Simulation summary

1. TaS2, sheet, +4% biaxial strain in its plane: r²SCAN E$_{vac}$ − E$_{F}$ 5.15 eV
2. La3FeAl2O9 (space group P4/mmm), -1% uniaxial strain along [001]: PBEsol average transverse strain 0.261 %